First-principles data

Crystal	System	Theory	Remark	Result
bare cubic TaN(100), distorted	surface Ta atom (bonded to 5 N, and to Cl of the adsorbate; 0.7 Å below the adsorbate-free surface's top heavy atom; one of 2 alike) beside intact adsorbed TaCl5, coverage 0.65 per nm²	r2SCAN ΔSCF on r2SCAN+rVV10 geometries	its lab check passed, but had no case like this; the thin slab distorts; the surface is metastable, as it has a lower form; the slab is probably too thin, so it may be 0.4 eV off; its calibration, in a metal, may not carry over	Ta 4f7/2 core-level binding energy (CLBE, Fermi-level reference, aligned to one measured peak) 24.10 eV
bare Ta(110)	surface Ta atom (bonded to H and 10 Ta; level with the adsorbate-free surface's top heavy atom; one of 4 alike) beside reacted H2S (split into S (on Ta) and 2 × H (on Ta)), coverage 0.81 per nm²	PBEsol ΔSCF on r2SCAN+rVV10 geometries	other products may be lower	Ta 4f7/2 core-level binding energy (CLBE, Fermi-level reference, aligned to one measured peak) 21.90 eV; EB(Ta 4f7/2) − EB(substrate Ta 4f7/2) 0.34 eV